{"compound": "Pb2ZnHgTe4", "space_group": "P2/m", "system": "at 3 GPa", "method": "PET-OMAD-S (machine-learned potential)", "volume [Å³/atom]": 27.3}
{"compound": "Eu6Pt2Au", "space_group": "P-31m", "method": "r²SCAN", "volume [Å³/atom]": 35.0}